compound; case; method; remark; result
pristine CoSi2(111) terminated by a complete Si–Co–Si triple layer; Cl atom (bonded to Si and Co of the surface) of reacted WOCl4 (split into Cl2OW (on Co and Si), Cl (on Si) and Cl (on Co and Si)), coverage 0.91 per nm²; r2SCAN ΔSCF on r2SCAN+rVV10 geometries; "its lab check passed, but had no case like this; other products may be lower"; BE(Cl 2p3/2) relative to the Fermi edge with single-line experimental calibration 198.69 eV
hydroxylated monoclinic ZrO2(-111), with 4.5 bridging OH per nm²; "Cl atom (in Cl4Ta; bonded to Ta) of the adsorbed product of the step O-H* + TaCl5 → O-TaCl4* + HCl, coverage 0.75 per nm²"; r2SCAN ΔSCF on r2SCAN+rVV10 geometries; "its lab check passed, but had no case like this; the product may have lower forms"; binding energy Eb of the chlorine 2p3/2 level with respect to the vacuum level of the surface without adsorbates (calibrated to one measured line) 203.12 eV